First-principles data

monoclinic HfO2, In dopant on a Hf site neighboring an Y dopant on a Hf site / HSE (remark: the host may rearrange around In_Hf–Y_Hf(0)) / binding energy E_b (neutral defects, isolated defects minus complex) 1.15 eV